Computed values

r2SCAN with HSE06's shift predicts that amorphous (MgO)0.447(SiO2)0.376(Al2O3)0.176 (remark: a learned potential made the glass) has a calculated Tauc gap of 5.66 eV and a refractive index at 633 nm of 1.613.